DFT results

crystal, case, method, remark, Bader charge of the reacting Ru atom at the transition state [e], Bader charge of the reacting S atom at the transition state [e], Bader charge of the reacting Hf atom at the transition state [e], Bader charge of the reacting I atom at the transition state [e]
bare Ru(0001), "reaction [C4H9S]* + HfI4 → I* + [C4H9S]HfI3 at a full inhibitor layer of butanethiol (bound by BuSH → C4H9S* + ½ H2; 5.7 per nm²), 1.57 nm² cell", r2SCAN+rVV10, "an inhibitor lifts off the surface, over an unknown barrier; includes a rearrangement of the surface", 0.11, -0.54, 2.00, -0.42